{"formula": "CdAlAsSe", "sg": "R3m", "xc": "r²SCAN", "volume [Å³ per atom]": 25.4}